DFT results

[DFT-r2SCAN] MoP (space group P-6m2), interstitial oxygen (O_i) diffusion, highest-energy TS for 3D migration, O coordination: 1 P + 1 Mo: ħω of O (softer of two modes perpendicular to the path, fixed host) = 51 meV, ħω of O (stiffer of two modes perpendicular to the path, fixed host) = 93 meV
[DFT-r2SCAN] Ta2C (space group P-3m1), oxygen interstitial, other low-energy O position, 6 Ta + 2 C coordination, distance to nearest ideal Ta site 2.17 Å: lowest of the three local vibrational mode energies of O (host atoms fixed) = 53 meV, intermediate ħω of the three localized O modes in a rigid host lattice = 53 meV, highest vibrational mode energy ħω of O (host atoms fixed) = 61 meV
[DFT-r2SCAN] Ta5N6 (space group P63/mcm), interstitial O, most stable site, O next to 3 Ta and 4 N (remark: the real crystal is probably full of vacancies, unlike this ideal one): lowest of the three local vibrational mode energies of O (host atoms fixed) = 56 meV, intermediate ħω of the three localized O modes in a rigid host lattice = 81 meV, highest vibrational mode energy ħω of O (host atoms fixed) = 85 meV